{"formula": "GaMg3", "case": "slab cut parallel to the (111) plane, thickness ≈ 12 Å", "xc": "SCAN+rVV10", "work function [eV]": 3.89}
{"formula": "monoclinic Ti4CN3", "sg": "P2/c", "case": "(110)-oriented surface, 7.6 Å slab", "xc": "DFT-r2SCAN", "work function [eV]": 2.74}
{"formula": "monoclinic VHfS2Se2", "sg": "C2/m", "case": "free-standing 2D crystal, layer number N = 1", "xc": "MVS", "work function [eV]": 6.22}
{"formula": "hexagonal FeZrSb", "sg": "P63mc", "case": "(10-10)-oriented surface, 11.2 Å slab", "xc": "DFT-PBEsol", "work function [eV]": 4.43}
{"formula": "In8Mg", "case": "slab cut parallel to the (001) plane, thickness ≈ 10 Å, Al substituted for the outermost In", "xc": "DFT-r2SCAN", "work function [eV]": 4.14}
{"formula": "MoTa", "case": "slab cut parallel to the (001) plane, thickness ≈ 11 Å, indexed as {110} in the underlying cubic cell, Nb substituted for the outermost Ta", "xc": "DFT-HSE06", "work function [eV]": 4.74}
{"formula": "tetragonal AuPdSc2", "sg": "P4/mmm", "case": "(110)-oriented surface, 9.4 Å slab", "xc": "r²SCAN+SOC", "work function [eV]": 3.51}
{"formula": "monoclinic Zr2Y3CaN6", "sg": "C2/m", "case": "(100)-oriented surface, 21.3 Å slab", "xc": "r²SCAN+rVV10+SOC", "work function [eV]": 2.54}
{"formula": "rhombohedral Pt3B2", "sg": "R-3c", "case": "(10-10)-oriented surface, 3.4 Å slab", "xc": "r²SCAN+SOC", "work function [eV]": 5.18}
{"formula": "ZnCaBa4", "case": "slab cut parallel to the (101) plane, roughly 8 angstroms thick, using the ordered phase's crystallographic axes", "xc": "DFT-HSE06", "remark": "doubtful: this k-mesh is coarse for a metal", "work function [eV]": 2.30}
{"formula": "trigonal Ni2PdCo3", "sg": "P3m1", "case": "(11-20)-oriented surface, 3.8 Å slab", "xc": "r²SCAN+rVV10", "work function [eV]": 4.43}
{"formula": "tetragonal GaLa5Se4", "sg": "I4/m", "case": "(100)-oriented surface, 14.4 Å slab", "xc": "r²SCAN+D4", "work function [eV]": 2.43}